First-principles data

MgYAuGa [F-43m] / hybrid DFT (HSE06) / lowest optical phonon at the zone centre (negative if imaginary): 82.59 cm⁻¹
Ge2ZrTiO8 [Cmm2], in the unit cell of Hf2ZrTiO8 / mBEEF / calculated band gap: 2.05 eV
half-Heusler HfPtPb / DFT (r2SCAN) / mean electron mass: 0.73 electron masses
CaP3 [C2/m] / sX-LDA / calculated smallest direct gap: 0.958 eV
Mg4Pt2SnGe [P-6m2] / PET-MAD-S 1.6 (machine-learned potential) / energy of formation: -0.60 eV per atom
I2Cl [P1] / rVV10 / highest zone-centre vibration of the computed cell: 286.0 cm⁻¹
YIn2Al [P4/mmm] / DFT (PBEsol) / elastic constant C44: 39.06 GPa / Drude plasma energy (mean over directions): 6.238 eV / Drude plasma energy (in the basal plane): 6.389 eV / Drude plasma energy (along c): 5.926 eV / resistivity times mean free path, ρλ (mean over directions): 11.31 10⁻¹⁶ Ω m² / resistivity times mean free path, ρλ (in the basal plane): 10.71 10⁻¹⁶ Ω m²
NaAcPb2Se4 [I4/mmm] / r²SCAN+rVV10 / energy of formation: -1.35 eV per atom
Pt2CuAl4 [P4/mmm] / DFT (r2SCAN) / calculated band gap: 0.00 eV
BaRuAs [P4/nmm] / hybrid DFT (HSE06) / lowest optical phonon at the zone centre (negative if imaginary): 63.01 cm⁻¹
NbV2Si6 [C222] / DFT (r2SCAN) / energy of formation: -0.46 eV per atom
Au6ZnCu2 [P-1] / PET-MAD-S 1.6 (machine-learned potential) / volume: 15.9 Å³ per atom